Simulation summary

[r2SCAN+rVV10] Pd(100) deposited on TaN(10-10) [P-6m2]: work of separation per unit area = 2.61 J/m², shortest interfacial contact distance = 2.04 angstrom, contact potential difference V_CPD = -0.249 eV
[r2SCAN+rVV10] PtSi(101) deposited on InSe(0001) [P63/mmc]: shortest interfacial contact distance = 2.67 angstrom, dipole potential step across the interface = 0.415 eV
[r2SCAN+rVV10] bilayer CuTeBr: separation energy per unit area = 0.330 J/m², in-plane interlayer spring constant per unit area (k_∥) = 20.8 GPa/nm, gap between the layers' outermost nuclei = 2.59 angstrom
[DFT-HSE06] Ga4SiO8 in C2/m: min[E_CB2(k) − E_CB1(k)] for k near the CBM (HSE06, up to 5 eV) = 2.46 eV
[r2SCAN+rVV10] vertical SnSe2/PtSe2 heterostructure of monolayers: interlayer adhesion energy = 13.8 meV/Å^2, interlayer distance = 3.44 angstrom, interlayer dipole step = -0.0532 eV
[r2SCAN+rVV10] Lu2Sn2O7(110) deposited on Li2S(110): work of separation per unit area = 0.871 J/m², shortest interfacial contact distance = 1.82 angstrom, dipole potential step across the interface = -0.0539 eV
[r2SCAN+rVV10] AlInN2(010) [wurtzite (10-10)] deposited on AlN(11-20): work of separation per unit area = 1.84 J/m², shortest interfacial contact distance = 1.62 angstrom, dipole potential step across the interface = 0.144 eV
[r2SCAN+rVV10 with HSE06 band edges] Fm-3m Pd(110) on Pcca BiGaO3(001), fit 2 (remark: this method failed a lab check: a barrier's change between two metals on one substrate): E_c − E_F at the interface = 1.02 eV, E_F − E_v at the interface = 1.92 eV
[r2SCAN+rVV10] P63mc GaN(11-20) on F-43m GaP(110), fit 2: work of separation per unit area = 1.03 J/m², shortest interfacial contact distance = 1.82 angstrom, dipole potential step across the interface = -0.214 eV
[HSE06 + SOC] Al0.125Ga0.875As/Al0.5625Ga0.4375As0.6875Sb0.3125 on GaAs(001): barrier height for electrons going from Al0.125Ga0.875As to Al0.5625Ga0.4375As0.6875Sb0.3125 = 0.210 eV, barrier height for holes going from Al0.125Ga0.875As to Al0.5625Ga0.4375As0.6875Sb0.3125 = -0.298 eV, calculated energy gap of Al0.125Ga0.875As = 1.44 eV, calculated energy gap of Al0.5625Ga0.4375As0.6875Sb0.3125 = 1.35 eV
[r2SCAN+rVV10 with HSE06 band edges] Gd3BiO3(100)/Si(100) (remark: 4f levels left out): barrier height for holes going from Gd3BiO3 to Si = 0.910 eV, barrier height for electrons going from Si to Gd3BiO3 = 0.415 eV
[r2SCAN+rVV10] P-3m1 SnS2(0001) on R-3m Sr3V2O8(0001): work of separation per unit area = 0.292 J/m², shortest interfacial contact distance = 3.15 angstrom, dipole potential step across the interface = 0.722 eV
[r2SCAN+rVV10] tetragonal MoO2(001) deposited on PbS(100), fit 2 (remark: this method failed a lab check: work of separation): work of separation per unit area = 1.02 J/m²
[r2SCAN+rVV10 with HSE06 band edges] Ca3AsN(001)/Si(110), fit 2: barrier height for holes going from Ca3AsN to Si = 0.157 eV, barrier height for electrons going from Si to Ca3AsN = 0.672 eV
[r2SCAN+rVV10] V(110) on LaOBr(001) (matlockite structure): interfacial distance = 2.15 angstrom
[r2SCAN+rVV10] TaBO4(110) deposited on BeO(10-10): work of separation per unit area = 0.565 J/m², shortest interfacial contact distance = 1.87 angstrom, dipole potential step across the interface = -1.47 eV